We ran PET-OMAD-S (machine-learned potential) on a KRhSe2(11-20) slab (R3m, rhombohedral) (t_film = 7.7 Å) and found that its surface formation energy is 0.74 J m⁻².
When a chromium-on-molybdenum substitution in MoFe2Al (Fm-3m, cubic) (1 out of 8) is calculated with r²SCAN (remark: not the ground state; doubtful: it includes the strain energy of another functional's geometry), the energy of substitution is -0.15 eV.